Simulation summary

formula, space group, case, method, remark, CQ(⁶⁷Zn) [MHz], atomic spin population (Voronoi partitioning) [electrons]
zinc(II) oxide (ZnO), -, "(Al_Zn–v_Zn) defect complex, charge +1, spin 1, about Cs symmetry, nucleus: Zn with 4 O at 1.94 to 2.00 Å, 2.0 Å from the atom with the most spin, mean of 2 alike, the lower in isotropic coupling's size of 2 such", DD-PBE0 on HSE06 geometries, -, 16.6, 0.006
InGaZnO4, P2/m, "interstitial H next to interstitial O, Ga and Zn ordered in rows, charge 0, spin 1/2, about C1 symmetry, nucleus: Zn with 5 O at 1.96 to 2.05 Å, 2.05 Å from the atom with the most spin", r²SCAN on HSE06 geometries, this charge is never the stable one, -15.7, 0.004